First-principles data

According to DFT-r2SCAN, GeNF in No. 198 has an E_f of -1.09 eV per atom.

According to rev-vdW-DF2, PbGeS₂ in No. 11 has an E_f of -0.42 eV per atom.

At the DFT-r2SCAN level, Ag₂Ca₃NaP₃ in No. 38 shows an E_f of -0.91 eV per atom.

At the rev-vdW-DF2 level, Sn₄Ti₃Ge₂F₂₄ in No. 14 shows an E_f of -2.86 eV per atom.

According to DFT-r2SCAN, BeCu₂SiS₄ in No. 82 has an E_f of -0.74 eV per atom.

According to DFT-r2SCAN, PdPrSb in No. 187 has an E_f of -1.17 eV per atom.

According to DFT-r2SCAN, SnSr₃S₄ in No. 42 has an E_f of -1.96 eV per atom.

According to DFT-PBEsol, CaMg3Pd2 in P6/mmm has an E_f of -0.48 eV per atom.

According to DFT-r2SCAN, Al₂InKO₄ in No. 198 has an E_f of -2.50 eV per atom.

According to r2SCAN+rVV10, Hg₂AgSbF₆ in No. 148 has an E_f of -1.82 eV per atom.

According to r2SCAN+rVV10, HgLiSbS₃ in No. 9 has an E_f of -0.57 eV per atom.

At the r2SCAN+rVV10 level, CsNaO in P21/c shows an E_f of -1.26 eV per atom.

According to r2SCAN+rVV10, AuNa₃Po₂ in No. 167 has an E_f of -0.69 eV per atom.

At the DFT-r2SCAN level, MoTcCoP4 in Cm shows an E_f of -0.50 eV per atom.

According to DFT-r2SCAN, ZrScSi₂ in No. 38 has an E_f of -0.91 eV per atom.

At the r2SCAN+D4 level, LiAuO₂H₂ in No. 49 shows an E_f of -1.07 eV per atom.

At the r2SCAN+rVV10 level, LaTcB2 in Amm2 shows an E_f of -0.14 eV per atom.

At the r2SCAN+rVV10 level, Sn₂Ga₅As₇I₂ in No. 44 shows an E_f of -0.34 eV per atom.

At the DFT-r2SCAN level, Al₂Re₃MoB₄ in No. 38 shows an E_f of -0.34 eV per atom.

At the DFT-PBEsol level, Nb₂O₅ (niobium(V) oxide) in No. 8 shows an E_f of -2.67 eV per atom. When Nb2O5 (phase not stated) is measured, the formation enthalpy is -463.2 kcal/mol, or -2.869 eV/atom (298 K).

At the DFT-r2SCAN level, TiPbBa₂O₆ in No. 225 shows an E_f of -2.66 eV per atom.

According to DFT-r2SCAN, Cd₃Sc in No. 194 has an E_f of -0.24 eV per atom.

According to DFT-r2SCAN, InPtNiSb in No. 156 has an E_f of -0.42 eV per atom.

According to DFT-HSE06, MoZrLi₂O₆ in No. 146 has an E_f of -2.49 eV per atom.